DFT results

[ωB97M-V//r2SCAN+rVV10] InMe3 adsorbed on GaN(0001), with three Cl for every four top Ga atoms, molecular adsorption, coverage 0.95 nm⁻² (remark: not checked against measurements; partly dissociated, with a bond stretched by over 18%; the slab has an unscreened polarization field; a bond of the surface opens): adsorption energy E_ads (negative = exothermic) = -1.27 eV
[DD-PBE0 on HSE06 geometries] A-La₂O₃, Zr–vacancy complex (Zr_La–v_O), charge -2, spin 3/2, on the O site with 4 La at a mean 2.39 Å, about C3v symmetry, nucleus: La with 7 O at 2.39 to 2.79 Å, 3.87 Å from the atom with the most spin, mean of 3 alike (remark: hardly checked against measurements for such a metal; the orbital term is left out, and may be large; the isotropic part lacks core polarization): isotropic hyperfine constant a_iso of ¹³⁹La = 1.32 MHz, ¹³⁹La dipolar hyperfine term A_dip (A∥ = A_iso + 2A_dip) = 0.67 MHz
[r²SCAN] substitutional Cl on an Al site at the metastable NiAl(110)/N-terminated wurtzite AlN(000-1) coincidence interface, solute substitution for Al at a distance of 1.4 Å from the interface plane, one solute per 0.93 nm², 8:11 surface-cell coincidence, 12.4° rotation, strain on AlN 3.7% and -2.7% (remark: not checked against measurements; an idealized interface, with no sites tried inside the AlN; the clean interface may be only metastable): solute binding energy relative to a substitutional site in bulk NiAl, negative if bound = -2.35 eV
[PBE0-D3(BJ)//ωB97X-D3(BJ)] gas-phase abstraction Ir(EtCp)(CO)2 + Cl → Ir(cyclo[C(CH2CH2)CHCHCHCH])(CO)2 + HCl (remark: the same calculation in ωB97M-V missed its lab check on transition metals' reaction enthalpies): ΔH_rxn at 298 K = -13.4 kJ mol⁻¹
[r²SCAN] indium gallium oxide (amorphous, 2 In per 1 Ga), In atom (bonded to 6 O; 3.70 Å from the defect) at an O vacancy (charge +2; the missing O was bonded to 2 In and 1 Ga; nearest metals Ga at 2.6 Å, In at 2.6 Å, In at 2.8 Å, In at 3.2 Å and In at 3.4 Å) (remark: such values missed their lab check, which had only other elements; a learned potential made the glass; includes a lasting rearrangement of the glass): nuclear quadrupole interaction constant C_Q(¹¹⁵In) = 205 MHz, quadrupole asymmetry parameter η = 0.63
[r²SCAN] wurtzite AlN (P6₃mc, No. 186), Ga–Si complex (Ga_Al–Si_Al), charge -1, Cs symmetry, atom: the defect's Si, with 4 N as neighbours: highest single-atom vibrational wavenumber with all other atoms frozen = 629 cm^-1, ν̃_E (intermediate-stiffness axis, all other atoms fixed) = 553 cm^-1, Einstein wavenumber along the softest principal axis (all other atoms fixed) = 520 cm^-1
[ωB97X-D3(BJ)] gas-phase abstraction Ru(chd)(CO)3 + Br → Ru(cyclo[CH2CHCHCHCHCH])(CO)3 + HBr, chd: 1,3-cyclohexadiene: entropy of reaction at 298 K and 1 bar = 45.2 J/(mol K), ΣZPE(products) − ΣZPE(reactants) = -21.2 kJ mol⁻¹
[optB88-vdW//rev-vdW-DF2] MoO₂(acac)2 on Mo(110) with 9.1 O/nm² preadsorbed, 1.75 nm² cell, acac: acetylacetonate (remark: the same calculation in rev-vdW-DF2 missed its lab check on clean surfaces; an adsorbed state may be short-lived): shift in adsorption energy vs. the clean surface (positive if weaker) = 0.90 eV
[PBEsol at r2SCAN's lattice] zircon-type HfSiO₄, P–vacancy complex (P_Si–v_O), charge -3, C1 symmetry, local vibrational mode: the only one, mainly a stretch of O-P, in a phonon gap (remark: its lab check passed, but had no case like this; may lie within the host's longitudinal optical band): harmonic frequency ω = 691 cm^-1
[r2SCAN+rVV10] clean monoclinic ZrO₂(-111) slab, Si atom (bonded to 4 O, and to O of the surface) of intact adsorbed Si(OEt)4, adsorbed at a surface density of 0.75 × 10¹⁴ per cm²: smallest bonded Si–O distance = 1.68 Å, longest Si–O bond length = 1.74 Å, adsorbate–surface Si–O bond length = 1.74 Å, height z (z = 0 at the top heavy atom of the adsorbate-free surface) = 1.3 Å
[r²SCAN] Ni3 Si1 (Pm-3m, No. 221), Pt interstitial defect (remark: not checked against measurements; it pushes an atom of Ni off its site): solution energy of Pt relative to bulk Pt = 3.68 eV
[PBEsol on r2SCAN geometries] Rh1 Si1 (Pnma, No. 62), Na dopant on a Rh site, chemical potentials bounded by the elemental phases or spontaneous vacancy formation, competing compounds not considered (remark: not checked against measurements): solution energy of Na under Rh-rich conditions, relative to bulk Na = 3.78 eV, solution energy of Na under Si-rich conditions, relative to bulk Na = 2.01 eV
[HSE06//r2SCAN+rVV10] 4H-SiC(0001), with one H on each top Si atom, after replacing 9.2 H per nm² by Cl, removal of one surface atom as SiCl(g), 0.98 nm² cell (remark: not checked against measurements; a rebuilt layer, which a real surface needn't reach; an upper bound; on the hexagonally stacked one of this polytype's two terraces): removal energy at the easiest site found, with any ligands taken from the surface = 8.19 eV
[ωB97M-V/SMD//B3LYP-D4 with no outer waters] the aqueous half-reaction [WOCl2(OH)(H2O)2] + H⁺ + e⁻ ⇌ [WCl2(OH)2(H2O)2] (remark: this method missed its lab check; the method's mean absolute error on like measurements is 0.49 V): E⁰ vs. standard hydrogen electrode = -0.46 V
[PBEsol molecular dynamics] bare Cu(111), one impact of a neutral 50 eV Ar atom, incident along the normal, on a line that passes 0.71 Å from Cu at the top and 1.90 Å from Cu at the top, slab at 0 K (remark: not checked against measurements; one trajectory, not a mean): number of new bonds in the slab between the atoms that remain, after relaxing = 10
[HSE06 on r2SCAN geometries] indium zinc oxide (amorphous, 1 In per 5 Zn), O atom (of a hydroxyl; neighbours Zn at 1.98 Å (which has 4 O), Zn at 2.01 Å (5 O), Zn at 2.14 Å (5 O); H at 0.968 Å; 0.97 Å from the defect) at interstitial H (charge -1; as a hydroxyl; nearest metals Zn at 2.2 Å, Zn at 2.3 Å, Zn at 2.4 Å, Zn at 2.4 Å and Zn at 2.5 Å) (remark: such values missed their lab check; a learned potential made the glass; metals trap two of the electrons, and in HSE06 such forms are almost never as stable as charge +1; includes a lasting rearrangement of the glass): nuclear quadrupole coupling constant C_Q of ¹⁷O = -6.15 MHz, quadrupole asymmetry parameter η = 0.05